Calculated properties

As measured, BaRuO3 (P63/mmc) has a = 5.729, c = 9.5 Å (4H). r²SCAN gives 4H-barium ruthenium trioxide (P6_3/mmc, No. 194) a lattice constant a of 5.733 Å and a lattice constant c of 9.469 Å.
SevenNet-0 (machine-learned potential) gives Sc3Hf3Ti2N8 (R-3m, No. 166) a volume of 11.1 Å³/atom.
r²SCAN-L predicts that a sheet of Nb2TiSe6 has a work function of 5.06 eV.
GGA-PBEsol gives ordered TiMnRhGa0.5Al0.5 (P-4m2, No. 115) a density of states within about 0.4 eV of the Fermi level of 0.894 states/eV per atom, a spin polarisation near the Fermi level of -73.98 % and a largest spin moment on one atom of 1.096 μB.